Calculated properties

Calculations on LaH2I [P-3m1] with HSE06+D3 yield an average volume per atom of 21 Å³/atom.
With HSE06, we obtain for LaAu2Zn2 [Fmmm] a D(E) averaged from about 0.4 eV below to about 0.4 eV above E<sub>F</sub> of 0.459 states/eV per atom.
With vdW-DF-C09, we obtain for ZnNiSb2 [P-3m1] a ΔE<sub>f</sub> of 0.0 eV per atom.
With r2SCAN+D3(BJ)-ATM, we obtain for KHI<sub>2</sub> [I4/mcm, tetragonal] (+3% biaxial strain in the (001) plane) a calculated VBM–CBM gap of 4.3 eV.